r²SCAN+rVV10 gives tetragonal ordered AlSb$_{0.5}$P$_{0.5}$(110) surface [I$\bar{4}$2d] a semi-local DFT electron affinity (EA) of 3.95 eV and an E$_{vac}$ − E$_{VBM}$ (semilocal DFT) of 5.41 eV.
r²SCAN+rVV10 gives orthorhombic Sr$_{2}$Ga$_{2}$O$_{5}$(110) surface [Ima2] (remark: about 2.1 eV more on a face of like energy; the crystal distorts in a learned potential) a semi-local DFT electron affinity (EA) of 2.00 eV and an E$_{vac}$ − E$_{VBM}$ (semilocal DFT) of 4.39 eV.
r²SCAN+rVV10 gives orthorhombic praseodymium gallate(100) surface [Pnma] (remark: about 0.7 eV less on a face of like energy; 4f levels left out) a semi-local DFT electron affinity (EA) of 2.44 eV and an E$_{vac}$ − E$_{VBM}$ (semilocal DFT) of 6.99 eV.
r²SCAN+rVV10 gives perovskite lanthanum lutetium oxide(100) surface a semi-local DFT electron affinity (EA) of 0.99 eV and an E$_{vac}$ − E$_{VBM}$ (semilocal DFT) of 5.62 eV.
r²SCAN+rVV10 gives orthorhombic ZnSiAsP(110) surface [I2$_{1}$2$_{1}$2$_{1}$] a semi-local DFT electron affinity (EA) of 4.07 eV and an E$_{vac}$ − E$_{VBM}$ (semilocal DFT) of 5.42 eV.
r²SCAN+rVV10 predicts that 2H-zinc sulfide(10$\bar{1}$0) surface has a semi-local DFT electron affinity (EA) of 3.58 eV and an E$_{vac}$ − E$_{VBM}$ (semilocal DFT) of 6.36 eV. As measured, ZnS (phase not stated) has an electron affinity of 3.9 eV (300 K) and an ionisation energy of 7.5 eV (photothreshold).
r²SCAN+rVV10 gives rhombohedral ordered ZnTe$_{0.5}$Se$_{0.5}$(11$\bar{2}$0) surface [R3m] a semi-local DFT electron affinity (EA) of 4.22 eV and an E$_{vac}$ − E$_{VBM}$ (semilocal DFT) of 5.28 eV.
r²SCAN+rVV10 predicts that orthorhombic lithium arsenate(010) surface [Pmn2$_{1}$] has a semi-local DFT electron affinity (EA) of 1.62 eV and an E$_{vac}$ − E$_{VBM}$ (semilocal DFT) of 6.84 eV.
r²SCAN+rVV10 predicts that orthorhombic TiGeO$_{4}$(100) surface [Cmmm] has a semi-local DFT electron affinity (EA) of 6.10 eV and an E$_{vac}$ − E$_{VBM}$ (semilocal DFT) of 7.82 eV.
r²SCAN+rVV10 predicts that triclinic ordered Sb$_{2}$Te$_{0.75}$S$_{2.25}$(001) surface [P$\bar{1}$] has a semi-local DFT electron affinity (EA) of 4.06 eV and an E$_{vac}$ − E$_{VBM}$ (semilocal DFT) of 5.10 eV.
r²SCAN gives the (111) surface of LaY3O6 [Ia-3] a semi-local DFT electron affinity (EA) of 1.19 eV and an E$_{vac}$ − E$_{VBM}$ (semilocal DFT) of 5.75 eV.
r²SCAN+rVV10 gives wolframite-type scandium tantalate(010) surface a semi-local DFT electron affinity (EA) of 2.74 eV and an E$_{vac}$ − E$_{VBM}$ (semilocal DFT) of 7.43 eV.
r²SCAN+rVV10 gives cubic magnesium telluride(110) surface [F$\bar{4}$3m] a semi-local DFT electron affinity (EA) of 3.03 eV and an E$_{vac}$ − E$_{VBM}$ (semilocal DFT) of 6.13 eV.
r²SCAN+rVV10 predicts that the (11-20) surface of CdAlSbTe [R3m] has a semi-local DFT electron affinity (EA) of 3.72 eV and an E$_{vac}$ − E$_{VBM}$ (semilocal DFT) of 5.20 eV.
r²SCAN+rVV10 predicts that cubic Fe$_{2}$TiSi(110) surface [Fm$\bar{3}$m] has a semi-local DFT electron affinity (EA) of 3.73 eV and an E$_{vac}$ − E$_{VBM}$ (semilocal DFT) of 4.53 eV.
r²SCAN predicts that monoclinic LuTiO$_{3}$Br(001) surface [C2/m] has a semi-local DFT electron affinity (EA) of 4.55 eV and an E$_{vac}$ − E$_{VBM}$ (semilocal DFT) of 7.71 eV.